AlCoMnTa (space group No. 216), ε = +1.5% along [110], all other strain components zero; DFT-PBE; energy relative to the unstrained structure 3.295 meV/atom; stress along the uniaxial loading direction (positive for tension) 5.433 GPa
ordered AlP₀.₅As₀.₅ (space group No. 115), -2.4% (001) biaxial strain; PET-MAD-S 1.6 (machine-learned potential); energy relative to the unstrained structure 9.203 meV/atom; half-trace of the in-plane stress tensor (compression negative) -2.953 GPa
ordered In₀.₅Ga₀.₅P₀.₅Sb₀.₅ (space group No. 156), -1.2% (0001) biaxial strain; PET-OMat-S (machine-learned potential); energy relative to the unstrained structure 2.930 meV/atom; half-trace of the in-plane stress tensor (compression negative) -1.424 GPa
TiWO5 (space group Pmn21), +2.25% shear strain between [010] and [100]; DFT-r2SCAN; energy relative to the unstrained structure 1.266 meV/atom; tangential stress 1.364 GPa
BaSr2O3 (space group P-3m1), -3% uniaxial strain along [0001]; SevenNet-l3i5 (machine-learned potential); energy relative to the unstrained structure 6.131 meV/atom; stress along the uniaxial loading direction (positive for tension) -3.319 GPa
MgSnO2 (space group Imma), -1.2% uniaxial strain along [010]; r2SCAN+D3(BJ); energy relative to the unstrained structure 1.653 meV/atom; stress along the uniaxial loading direction (positive for tension) -2.703 GPa
BiTlCs₂Br₆ (space group No. 225), -2.25% (001) biaxial strain; SevenNet-l3i5+D3(BJ) (machine-learned potential); energy relative to the unstrained structure 6.373 meV/atom; half-trace of the in-plane stress tensor (compression negative) -1.167 GPa
h-boron nitride (space group No. 194), (0001) in-plane biaxial strain of +1.5%, no out-of-plane cell relaxation; DFT (LDA); energy relative to the unstrained structure 13.21 meV/atom; half-trace of the in-plane stress tensor (compression negative) 16.03 GPa
ordered Si₀.₇₅Ge₀.₂₅O₂ (space group No. 5), strained +2.25% in shear between [010] and [001]; PET-OMat-S+D3(BJ) (machine-learned potential); energy relative to the unstrained structure 1.327 meV/atom; tangential stress 1.332 GPa
ordered In₀.₇₅Ga₀.₂₅N (space group No. 156), +2% (0001) biaxial strain; GFN1-xTB (tight binding); energy relative to the unstrained structure 5.523 meV/atom; half-trace of the in-plane stress tensor (compression negative) 2.685 GPa
AlPS₄ (aluminium thiophosphate) (space group No. 112), +3% (001) biaxial strain; DFT (LDA); energy relative to the unstrained structure 7.220 meV/atom; half-trace of the in-plane stress tensor (compression negative) 1.778 GPa
Nb₂TaV₃C₆ (space group No. 174), strained +2.4% in shear between [112̄0] and [11̄00]; MACE-MPA-0 (machine-learned potential); energy relative to the unstrained structure 0.941 meV/atom; tangential stress 1.078 GPa